First-principles data

B$_{4}$GdOs (Pbam)
functional: r2SCAN
field gradient Vzz (Gd): 7.25 ×10²¹ V/m²
field gradient's asymmetry (Gd): 0.29
quadrupole coupling size (Gd): 223 MHz
highest NQR line (Gd): 113 MHz

CsYCdCl6 (P312)
functional: r²SCAN+rVV10
electron effective mass: 0.90 m_e

BiPdTi (I4/mmm)
functional: r2SCAN
electrons per atom (filled shells, Bi 6p): 3.4
band centre from the Fermi level (filled shells, Bi 6p): -3.08 eV

H$_{4}$Mg$_{2}$Pd (C2/c)
functional: r2SCAN
mean Bader basin volume (Mg): 6.3 Å³
mean Bader basin volume (Pd): 25.9 Å³
mean Bader basin volume (H): 9.5 Å³

CuInO$_{3}$ (R3m)
functional: HSE06
calculated band gap with spin-orbit coupling: 0.26 eV
calculated least direct gap with spin-orbit coupling: 0.33 eV

B$_{2}$Ir$_{2}$Sm (Fddd)
functional: r2SCAN
states at Fermi level with spin-orbit coupling: 0.39 per eV per atom

Cu$_{2}$Si$_{2}$Ti (I4/mmm)
functional: r2SCAN
shear modulus: 57.9 GPa
Young's modulus: 154 GPa
Poisson ratio: 0.33
density: 5.71 g/cm³
hydrostatic bulk modulus: 150 GPa
universal anisotropy index: 0.34

ClCu$_{3}$O$_{8}$Pb$_{3}$Sr$_{3}$ (Pm)
functional: r²SCAN+U+rVV10
nearest neighbours (Cu–O): 1.86 Å
nearest neighbours (Pb–O): 2.11 Å
nearest neighbours (Sr–O): 2.44 Å
nearest neighbours (Sr–Cl): 3.18 Å

AsCs$_{2}$NaO$_{4}$ (P2$_{1}$/m)
functional: r2SCAN
mean Bader basin volume (Cs): 33.5 Å³
mean Bader basin volume (Na): 8.5 Å³
mean Bader basin volume (As): 7.8 Å³
mean Bader basin volume (O): 17.7 Å³

Y2NiRh4As3 (P-4m2)
functional: r2SCAN
site moments (Ni): 0.59 μB

Bi$_{3}$LaRh (Pbcm)
functional: r²SCAN+rVV10
resistivity times mean free path along worst axis: 92.5 ×10⁻¹⁶ Ω m²

Sn$_{5}$Te$_{6}$ (C2/m)
functional: r²SCAN+rVV10
unscreened plasma energy of free electrons: 2.83 eV
least unscreened plasma energy over polarisations: 2.70 eV
lowest plasmon: 15.34 eV
plasmonic quality −ε1/ε2 at 633 nm: 0.07
sunlight absorbed by an opaque piece: 42 %
daylight through a 10 nm film: 17 %

CrRh$_{2}$Sn (P4/mmm)
functional: r2SCAN
unscreened plasma energy of free electrons: 3.71 eV
lowest plasmon: 14.20 eV
plasmonic quality −ε1/ε2 at 633 nm: 0.11
sunlight absorbed by an opaque piece: 42 %
daylight through a 10 nm film: 23 %
width of hyperbolic range: 0.00 eV

AlGaTe$_{4}$Zn (I$\bar{4}$)
functional: r²SCAN+rVV10
field gradient Vzz (Zn): 0.25 ×10²¹ V/m²
field gradient's asymmetry (Zn): 0.00
quadrupole coupling size (Zn): 0.736 MHz
highest NQR line (Zn): 0.221 MHz
field gradient Vzz (Ga): 0.21 ×10²¹ V/m²
field gradient's asymmetry (Ga): 0.00

RhRuY$_{2}$ (Fm$\bar{3}$m)
functional: r2SCAN
states at the Fermi level: 0.48 per eV per atom

Mo$_{14}$VW (Cmmm)
functional: r2SCAN
states at the Fermi level: 0.50 per eV per atom